Computed values

- Al in place of Hf at the (100) twin boundary in m-HfO2, in charge state -1, with 1.10 nm² of boundary area per solute atom: HSE06 (remark: not checked against measurements; no finite-size charge correction) segregation energy at the most stable site, relative to a substitutional site in bulk HfO2 (negative = favorable segregation) -0.07 eV